Simulation summary

When monoclinic Ca1 Hf2 S6 Sn1 (space group C2/m, #12) is calculated with r2SCAN+rVV10, the enthalpy of formation is -1.63 eV atom⁻¹.

When orthorhombic Ge1 K2 Mg1 (space group Cmcm, #63) is calculated with r2SCANh, the enthalpy of formation is -0.15 eV atom⁻¹.